Computed values

Within SevenNet-0 (machine-learned potential), Si2GeO6 [C2] is found to have an energy of mixing from SiO2 and GeO2 in the P3121 structure of 12.71 meV/atom.